Computed values

1. La5Si2Te (No. 69), neutral Si on the Te site (Si_Te), 32-atom cell: hybrid DFT (HSE06) D(E) averaged from about 0.4 eV below to about 0.4 eV above EF 0.862 states/eV per atom
2. Nb7Mo (I4/mmm), Re substituting for Mo, 1 in 4: hybrid DFT (HSE06) D(E) averaged from about 0.4 eV below to about 0.4 eV above EF 1.031 states/eV per atom
3. ruthenium monoboride (RuB) (No. 71), Fe replacing Ru (Fe_Ru), 12.5% Fe: r2SCAN+SOC D(E) averaged from about 0.4 eV below to about 0.4 eV above EF 0.343 states/eV per atom
4. Mo3B2 (No. 127): DFT (r2SCAN) D(E) averaged from about 0.4 eV below to about 0.4 eV above EF 0.494 states/eV per atom